Computed values

reaction Ir(Me-amd)* + H* → Ir* + HMe-amd* on Si-terminated IrSi(011) (axes b < a < c), HMe-amd: N,N'-dimethylacetamidine, Me-amd: N,N'-dimethylacetamidinate / RPBE//rev-vdW-DF2 (remark: the saddle is only one stage's, and another may be higher; a lower minimum lies just before the saddle; DFT didn't follow the whole path) / activation energy relative to the separately adsorbed reactants: 1.05 eV
CH/Mo(110), supercell area of 1.12 nm² / optB88-vdW//rev-vdW-DF2 (remark: at best metastable in rev-vdW-DF2; lies above a mixture of thinner and denser layers in rev-vdW-DF2) / average formation energy per adsorbate with respect to CH4 and H2 gases, 12.5 adsorbates/nm²: 1.00 eV
single zinc atom on the (110) face of tantalum / PBEsol (remark: the same calculation in r2SCAN+rVV10 missed its lab check on metal adatoms) / energy change on adsorbing an isolated atom on the surface (negative if bound): -1.841 eV
Si(100)-(2×1) with one OH and one H coadsorbed on each dimer in a non-alternating arrangement along the row, surface Si atom (bonded to O and 2 Si, and to O of the adsorbate; 1.4 Å below the adsorbate-free surface's top heavy atom) beside reacted acetylacetone (enol) (inserted into a surface Si-Si bond), coverage 0.85 × 10¹⁴ cm⁻² / r2SCAN on r2SCAN+rVV10 geometries (remark: other products may be lower) / Bader charge on Si in the ground state: 1.62 e / final-state Bader charge of Si, including the core-hole charge: 0.86 e